Calculated properties

Compound & Space group & System & Theory & Remark & Result \\
\hline
MnCo$_2$Fe & #47 & - & PET-OMat-S (machine-learned potential) & - & lowest ω$_{opt}$(Γ) (< 0 if imaginary) 166.2 1/cm \\
TaNb$_2$VO$_8$ & #10 & -2% axial strain in the [100] direction & BLYP & doubtful & mean density of states in a window of roughly ±0.4 eV centred on E$_F$ 0.461 states/eV per atom; spin polarisation near the Fermi level 32.38 %; maximum site-projected spin moment 1.747 μ_B \\
CrCdSe$_2$ & #160 & +1% axial strain in the [11$\bar{2}$0] direction & DFT-PBE & - & mean density of states in a window of roughly ±0.2 eV centred on E$_F$ 0.519 states/eV per atom; avg. Fermi velocity v$_F$ 3.044 10⁵ m/s; spin polarisation near the Fermi level 100 %; maximum site-projected spin moment 3.964 μ_B \\
ZnMgO$_2$ & #156 & - & DFT-PBEsol & - & orientationally averaged electronic relative permittivity ε$_r$,∞ 3.770 \\
Al5PAs3Sb & Cm & - & LAK & doubtful: it includes the strain energy of another functional's geometry & formation energy -0.51 eV atom⁻¹ \\
Ir$_2$GeSi & #4 & (001) plane strained biaxially by -1.5% & PET-MAD-S 1.6 (machine-learned potential) & - & strain-induced change in total energy 4.706 meV per atom; direction-averaged in-plane stress σ$_{ip}$ (positive for tension) -3.651 GPa \\
Cd2LaSbO6 & R-3 & - & DFT-PBE & - & formation energy -1.74 eV atom⁻¹ \\
ReWO$_6$ & - & two-dimensional structure, ε$_{biax}$ = +0.5% in plane & DFT-PBEsol & doubtful & average nearest-neighbor distance ⟨d$_{NN}$⟩ 1.800 Å; minimum first-shell distance around O 1.678 Å \\